{"formula": "manganese germanide Mn2Ge", "sg": "P63/mmc, No. 194", "case": "spin-unpolarized", "xc": "PBEsol+SOC", "density of states within about 0.4 eV of the Fermi level [states/eV per atom]": 1.875, "energy relative to the ferromagnetic start [meV per Mn atom]": 237.3}
{"formula": "ruthenium titanium tantalum oxide RuTiTaO6", "sg": "P42nm, No. 102", "case": "-1.5% biaxial (001) strain at constant perpendicular cell length", "xc": "PBEsol", "density of states within about 0.4 eV of the Fermi level [states/eV per atom]": 0.340, "spin polarisation near the Fermi level [%]": -44.07, "largest spin moment on one atom [μB]": 0.728, "energy relative to the unstrained cell [meV/atom]": 9.350, "mean in-plane stress, positive in tension [GPa]": -8.959}
{"formula": "barium copper bismuth arsenide Ba2Cu2BiAs", "sg": "P-6m2, No. 187", "case": "0% unlike-species pairs, P-6m2 ordering", "xc": "LDA", "density of states within about 0.4 eV of the Fermi level [states/eV per atom]": 0.249}
{"formula": "Hf2AlO5", "sg": "Cmcm", "case": "on the lattice of Ti2AlO5", "xc": "LDA", "density of states within about 0.4 eV of the Fermi level [states/eV per atom]": 0.143}
{"formula": "USbBi", "sg": "P4/nmm, No. 129", "case": "under biaxial strain of +3.6% in the (001) plane", "xc": "LDA+SOC", "density of states within about 0.4 eV of the Fermi level [states/eV per atom]": 1.839, "largest spin moment on one atom [μB]": 1.532, "largest orbital moment on one atom, in size [μB]": 2.953}
{"formula": "intermetallic InSnBi", "sg": "Pnma, No. 62", "case": "under biaxial strain of +0.5% in the (010) plane", "xc": "AM05", "density of states within about 0.4 eV of the Fermi level [states/eV per atom]": 0.535}
{"formula": "Sc9In2GaN3", "sg": "P-3m1", "xc": "WC", "density of states within about 0.4 eV of the Fermi level [states/eV per atom]": 0.466}
{"formula": "TiW2Mo4Al", "sg": "R-3m", "case": "R-3m order with 50% unlike pairs", "xc": "PBEsol", "density of states within about 0.4 eV of the Fermi level [states/eV per atom]": 0.878, "energy relative to the R-3m order with 100% unlike pairs [meV/atom]": 31.20}